Crystal & Space group & System & Method & Remark & Result & measured \\
\hline
Y2InGaAl3N7 & Cm & - & r2SCANh & - & computed electronic band gap 2.77 eV & - \\
PdAu2 & C2/m & -1.2% uniaxial strain along [010] & EAM (force field) & - & V/N 16.2 A^3/atom & - \\
MgZnGeO4 & Cm & on the lattice of MgZnHfO4 & r²SCAN & doubtful: a control may not isolate what it is meant to, or may not be quite as described & median energy of optical excitations 8.669 eV & - \\
hexagonal close-packed Ar & - & - & HSE06+D3 & - & density ρ 1.564 g/cm³ & Ar (fcc, Fm-3m): density = 1.771 g/cm³ (0 K) \\
AgAuCu2In8 & I4/mmm & - & HSE06 & - & mean density of states in a window of roughly ±0.4 eV centred on EF 0.314 states/eV per atom & - \\
SbSe2 & C2/m & (001)-plane biaxial strain: +2%, cell clamped out of plane & rVV10 & - & computed minimum direct band gap 0.557 eV & - \\
In3BiO7 & Cmcm & - & HSE06 & - & computed electronic band gap 1.16 eV & - \\
IrCoCu2Al6 & P3m1 & - & mBEEF & - & mean density of states in a window of roughly ±0.2 eV centred on EF 0.251 states/eV per atom & - \\
UPt2 & Cmcm & - & HSE06 & - & mean density of states in a window of roughly ±0.2 eV centred on EF 0.493 states/eV per atom; DOS spin polarization near EF 1.33 %; largest single-site spin moment (m_max) 1.960 μ_B & - \\
Ge2H8NO2P & P21/c & - & HSE06+D3 & - & computed minimum direct band gap 4.512 eV & - \\
InGa3Al2N6 & C222 & - & GW (G0W0 from PBEsol) & - & computed minimum direct band gap 2.949 eV & - \\
WC & P213 & - & HSE06 & - & mean density of states in a window of roughly ±0.2 eV centred on EF 0.340 states/eV per atom & - \\